DFT results

We ran r²SCAN-D4//PBE0-D3(BJ) on the gas-phase reaction BCl2(OEt) → BHCl2 + MeCHO (remark: not checked against measurements) and found that its enthalpy of activation, ΔH‡, at T = 298 K for one step is 225.9 kJ/mol.
When the oxidative addition reaction CuCl + CH4 → CuH(CH3)Cl in the gas phase is calculated with PBE0-D3(BJ)//ωB97X-D3(BJ) (remark: the same calculation in ωB97M-V missed its lab check on activation energies), the activation enthalpy ΔH‡ at 298 K for the triplet pathway from isolated reactants is 319.7 kJ/mol.
We ran CCSD(T)//PBE0-D3(BJ) on the gas-phase reaction Al(iPr-amd)(C2H5)2 → AlH(iPr-amd)(C2H5) + C2H4 (iPr-amd: N,N'-diisopropylacetamidinate) (remark: the same calculation in ωB97M-V missed its lab check on main-group barriers) and found that its ΔH‡ at 298 K for one step is 214.9 kJ/mol.
We ran ωB97M-V//ωB97X-D3(BJ) on the gas-phase reaction HCl + cyclo[NHSiH2NHSiH2] → NH2SiH2NHSiH2Cl (second reactant: a molecular model of a silazane ring of two Si; surface modeled: silicon nitride) (remark: not checked against measurements; a structure keeps a stray imaginary mode) and found that its ΔH‡ (298 K, singlet path, vs. separated reactants) is 17.3 kJ/mol.
We ran PBE0-D3(BJ)//ωB97X-D3(BJ) on the gas-phase conversion of Co(CH2CHCH2)(CO)3 to Co(SiH3)(CO)3 via silylation by Si2H6 with release of SiH3CH2CHCH2 (remark: not checked against measurements; part of the path wasn't followed, so the barrier may be higher) and found that its ΔH‡ (298 K, singlet path, vs. separated reactants) is 79.5 kJ/mol.
We ran PBE0-D3(BJ)//ωB97X-D3(BJ) on RhCl(CO) + N2O → RhOCl(CO) + N2 (O transfer, gas phase) (remark: the same calculation in ωB97M-V missed its lab check on activation energies) and found that its activation enthalpy ΔH‡ at 298 K for the triplet pathway from isolated reactants is 85.4 kJ/mol.
We ran ωB97M-V//ωB97X-D3(BJ) on the gas-phase reaction HCl + SiH3OSiOSiH3 → SiHCl(OSiH3)2 (second reactant: a molecular model of a twofold Si, which is a silylene; surface modeled: silica) (remark: not checked against measurements) and found that its ΔH‡ (298 K, singlet path, vs. separated reactants) is 55.7 kJ/mol.
We ran r²SCAN-D4//ωB97X-D3(BJ) on the gas-phase abstraction Ir(MeCp)(chd) + NH2 → Ir(cyclo[C(CH2)CHCHCHCH])(chd) + NH3 (chd: 1,3-cyclohexadiene) (remark: the same calculation in ωB97M-V missed its lab check on activation energies) and found that its enthalpy of activation at 298 K (doublet pathway, from separated reactants) is 0.6 kJ/mol.
We ran r²SCAN-D4//PBE0-D3(BJ) on the gas-phase reaction MoOBr4 + SiH4 → Mo(O)HBr3 + SiH3Br (remark: not checked against measurements) and found that its ΔH‡ (298 K), one step, relative to separated reactants is 85.5 kJ/mol.
When the gas-phase reaction between SiH(CH3)3 and atomic H yielding Si(CH3)3 and H2 by abstraction is calculated with PBE0-D3(BJ)//ωB97X-D3(BJ) (remark: the same calculation in ωB97M-V missed its lab check on activation energies; a lower saddle may exist), the enthalpy of activation at 298 K (doublet pathway, from separated reactants) is -4.2 kJ/mol.
We ran ωB97M(2)//PBE0-D3(BJ) on the gas-phase reaction Ta(NEt)(OiPr)3 → Ta(NEt)(OH)(OiPr)2 + propene (remark: not checked against measurements) and found that its enthalpy of activation, ΔH‡, at T = 298 K for one step is 255.4 kJ/mol.
We ran CCSD(T)//ωB97X-D3(BJ) on the gas-phase conversion of MoO2F2 to MoO2(SiH3)F via silylation by Si2H6 with release of SiH3F (remark: not checked against measurements; its basis overbinds saddles with such heavy atoms, so the barrier is probably too low) and found that its ΔH‡ (298 K, singlet path, vs. separated reactants) is 121.9 kJ/mol.
We ran r²SCAN-D4//PBE0-D3(BJ) on the gas-phase reaction As(OiPr)3 → AsH(OiPr)2 + Me2CO (remark: not checked against measurements) and found that its enthalpy of activation, ΔH‡, at T = 298 K for one step is 179.2 kJ/mol.
We ran r²SCAN-D4//ωB97X-D3(BJ) on the gas-phase reaction Hf(CH3O)(MeCp)2(CH3) + Si(OH)(NH2)3 → Hf(OSi(NH2)3)(CH3O)(MeCp)(CH3) + MeCpH (second reactant: a molecular model of a silanol on nitride; surface modeled: silicon nitride; MeCpH: 1-methylcyclopentadiene) (remark: not checked against measurements) and found that its ΔH‡ (298 K, singlet path, vs. separated reactants) is 26.4 kJ/mol.
When the gas-phase abstraction Pt(MeCp)(CH3)3 + CH3 → Pt(MeCp)(CH2)(CH3)2 + CH4 is calculated with ωB97M-V//ωB97X-D3(BJ) (remark: this method missed its lab check on activation energies), the enthalpy of activation at 298 K (doublet pathway, from separated reactants) is 44.8 kJ/mol.
We ran ωB97M-V//PBE0-D3(BJ) on the gas-phase reaction BCl2(NHtBu) → BCl2(NH2) + Me2C=CH2 (remark: not checked against measurements) and found that its enthalpy of activation, ΔH‡, at T = 298 K for one step is 294.7 kJ/mol, its Gibbs activation energy of the one-step reaction at 298 K and 1 bar is 287 kJ/mol, its Gibbs activation energy of the one-step reaction at 500 K and 1 bar is 282 kJ/mol and its Gibbs activation energy of the one-step reaction at 700 K and 1 bar is 278 kJ/mol.
We ran PBE0-D3(BJ) on the gas-phase reaction Cd(OMe)2 → CdH(OMe) + HCHO (remark: not checked against measurements) and found that its enthalpy of activation, ΔH‡, at T = 298 K for one step is 142.7 kJ/mol and its single-step entropy of the transition state relative to the reactants at 298 K and 1 bar is -9 J/(mol K).
When the gas-phase reaction Al(OMe)3 → AlH(OMe)2 + HCHO is calculated with r²SCAN-D4//PBE0-D3(BJ) (remark: not checked against measurements; the saddle lies below the separated products), the enthalpy of activation, ΔH‡, at T = 298 K for one step is 188.3 kJ/mol.
We ran ωB97M-V//ωB97X-D3(BJ) on the gas-phase proton-transfer reaction TiCl4 + HI → TiCl3I + HCl (remark: this method missed its lab check on activation energies) and found that its ΔH‡ (298 K, singlet path, vs. separated reactants) is 72.8 kJ/mol.
We ran PBE0-D3(BJ)//ωB97X-D3(BJ) on the gas-phase proton-transfer reaction MoCl4 + HI → MoCl3I + HCl (remark: the same calculation in ωB97M-V missed its lab check on activation energies) and found that its activation enthalpy ΔH‡ at 298 K for the triplet pathway from isolated reactants is 46.8 kJ/mol.
When MoOF4 + SiH4 → MoH(SiH3O)F4 (addition, gas phase) is calculated with ωB97M-V//ωB97X-D3(BJ) (remark: not checked against measurements), the ΔH‡ (298 K, singlet path, vs. separated reactants) is 138.4 kJ/mol.
We ran CCSD(T)//PBE0-D3(BJ) on the gas-phase reaction PCl3 + NH3 → PCl2(NH2) + HCl (remark: not checked against measurements; the barrier from the reactants' complex may be much higher) and found that its ΔH‡ (298 K), one step, relative to separated reactants is 41.6 kJ/mol.
We ran r²SCAN-D4//ωB97X-D3(BJ) on the gas-phase reaction Si(CH3)3(OCH3) + SiH3OH → Si(CH3)3(OSiH3) + CH3OH (second reactant: a molecular model of a lone silanol, in its smallest model; surface modeled: silica) (remark: not checked against measurements) and found that its ΔH‡ (298 K, singlet path, vs. separated reactants) is 94.5 kJ/mol.
When the gas-phase reaction BH2(vinyl) → BH + C2H4 is calculated with CCSD(T)//PBE0-D3(BJ) (remark: not checked against measurements; the saddle lies below the separated products), the enthalpy of activation, ΔH‡, at T = 298 K for one step is 248.0 kJ/mol.
We ran r²SCAN-D4//PBE0-D3(BJ) on the gas-phase reaction Ba(Me-amd)2 + H2O → Ba(OH)(Me-amd) + HMe-amd (Me-amd: N,N'-dimethylacetamidinato) (remark: not checked against measurements; the saddle lies below the separated products; the reactants first form a complex; the barrier from the reactants' complex may be much higher) and found that its ΔH‡ (298 K), one step, relative to separated reactants is -82.9 kJ/mol.
When the gas-phase abstraction Rh(MeCp)(chd) + H → Rh(cyclo[C(CH2)CHCHCHCH])(chd) + H2 (chd: 1,3-cyclohexadiene) is calculated with PW6B95-D3(BJ)//ωB97X-D3(BJ) (remark: the same calculation in ωB97M-V missed its lab check on activation energies), the enthalpy of activation at 298 K (doublet pathway, from separated reactants) is 14.5 kJ/mol.
We ran PBE0-D3(BJ) on the gas-phase reaction WBr6 + H2O → WBr5(OH) + HBr (remark: not checked against measurements; the barrier from the reactants' complex may be much higher) and found that its ΔH‡ (298 K), one step, relative to separated reactants is 75.1 kJ/mol and its entropy of the transition state relative to the separated reactants at 298 K and 1 bar, single step is -134 J/(mol K).
When the gas-phase proton-transfer reaction Co(CH2CHCH2)(CO)3 + CH3OH → Co(CH3O)(CO)3 + CH3CHCH2 is calculated with PW6B95-D3(BJ)//ωB97X-D3(BJ) (remark: the same calculation in ωB97M-V missed its lab check on activation energies), the activation enthalpy ΔH‡ at 298 K for the triplet pathway from isolated reactants is 100.0 kJ/mol.
When the gas-phase reaction SiH3(vinyl) → SiH2 + C2H4 is calculated with CCSD(T)//PBE0-D3(BJ) (remark: not checked against measurements), the enthalpy of activation, ΔH‡, at T = 298 K for one step is 280.8 kJ/mol.
We ran ωB97M-V//PBE0-D3(BJ) on the gas-phase reaction Mo(OiPr)6 → MoH(OiPr)5 + Me2CO (remark: not checked against measurements) and found that its enthalpy of activation, ΔH‡, at T = 298 K for one step is 167.7 kJ/mol, its Gibbs activation energy of the one-step reaction at 298 K and 1 bar is 172 kJ/mol, its Gibbs activation energy of the one-step reaction at 500 K and 1 bar is 174 kJ/mol and its Gibbs activation energy of the one-step reaction at 700 K and 1 bar is 175 kJ/mol.
We ran r²SCAN-D4//ωB97X-D3(BJ) (ωB97X-V for some structures) on the gas-phase reaction MoO2Br2 + SiH(NH2)3 → MoH(O)2Br + SiBr(NH2)3 (second reactant: a molecular model of a hydride on nitride; surface modeled: silicon nitride) (remark: not checked against measurements; the saddle lies below the separated products; another of the model's groups binds in the highest saddle, which may lie too low) and found that its ΔH‡ (298 K, singlet path, vs. separated reactants) is 21.6 kJ/mol.
We ran ωB97M-V//PBE0-D3(BJ) on the gas-phase reaction PEt3 + NH3 → PEt2(NH2) + C2H6 (remark: not checked against measurements; the barrier from the reactants' complex may be much higher) and found that its ΔH‡ (298 K), one step, relative to separated reactants is 285.9 kJ/mol, its Gibbs free energy of activation at 298 K and 1 bar (one step, relative to separated reactants) is 331 kJ/mol, its Gibbs free energy of activation at 500 K and 1 bar (one step, relative to separated reactants) is 362 kJ/mol and its Gibbs free energy of activation at 700 K and 1 bar (one step, relative to separated reactants) is 391 kJ/mol.